ordered Mg₀.₅Zn₀.₅Al₂O₄ (Pmma, no. 51) | r2SCAN | modulus of elasticity in shear 108 GPa | Young's modulus 277 GPa
PaPt2In (P21/m) | r2SCAN | modulus of elasticity in shear 31 GPa | Young's modulus 84 GPa